Cu(100) with adsorbed CH4 and no other surface species or termination layer, adsorbed as the whole molecule, 0.99 per square nanometre by r2SCAN+rVV10 → shortest adsorbate-surface H(ads)···Cu(surf) contact (non-bonded) 2.70 angstrom, largest change in d(C–H) from the free to the adsorbed molecule 0.004 angstrom